With DFT (r2SCAN), we obtain for zinc-blende ZnTe a computed electronic band gap of 1.79 eV. In the lab, ZnTe (F-43m) shows a band gap of 2.26 eV (298 K).
With HSEsol, we obtain for La2MnCo3Ge4 in No. 21 a net magnetic moment μ of 0.97 μ_B/atom.
Calculations on ZnBiAsSe in No. 160 with hybrid DFT (HSE06) yield a V/N of 30.1 Å³ per atom.
With hybrid DFT (HSE06), we obtain for ZrAuIn in No. 194 a near-Fermi-level density of states (DOS, window half-width ≈ 0.2 eV) of 0.249 states/eV per atom.
With EAM (force field), we obtain for CoMo3 in No. 12 a max. Γ phonon freq. (computed cell) of 284.4 cm⁻¹.
With hybrid DFT (HSE06), we obtain for Ba3Ti2O7 in I4/mmm a ρ of 6.070 g/cm^3, a mean nearest-neighbor separation of 2.168 Å, a lattice parameter a of 3.992 Å, a cell parameter along the c axis of 21.28 Å and a first-shell ⟨d⟩ at the Ba site of 2.803 Å.
Calculations on SnGeTe3 in No. 162 with DFT (LDA) yield a B0 of 34 GPa.
Calculations on Na3BaCa2P2Sb in No. 38 with DFT-PBEsol (remark: doubtful) yield an ε∞ (isotropic average) of 9.155 and a zero-frequency electronic refractive index (directional average) of 3.026.
With hybrid DFT (HSE06), we obtain for Zr3VC2N2 in R-3m (remark: not the ground state; doubtful) a computed electronic band gap of 0.00 eV.
Calculations on L12 MnPt3 in Pm-3m with MGGAC yield a computed electronic band gap of 0.00 eV.
With SCAN+rVV10, we obtain for Ag2Te2Se in C2/m an E_form of 0.02 eV/atom.
Calculations on Sn3Si6C in No. 44 with DFT-PBEsol yield a near-Fermi-level density of states (DOS, window half-width ≈ 0.2 eV) of 0.134 states/eV per atom.
With optPBE-vdW, we obtain for Y2PdAg in No. 123 ((110) biaxial strain, ε∥ = +2%, ε⊥ = 0) a minimum optical phonon frequency ω_min at the Γ point (imaginary modes negative) of 68.21 cm⁻¹.
With DFT-PBEsol, we obtain for CsCuC2 in No. 131 a V/N of 27.2 Å³ per atom.
Calculations on BaTiAs2O8 in C2/m with DD-r²SCANH yield a computed electronic band gap of 5.66 eV.
With DFT (r2SCAN), we obtain for CaMg2P2 in No. 164 a V/N of 21.5 Å³ per atom.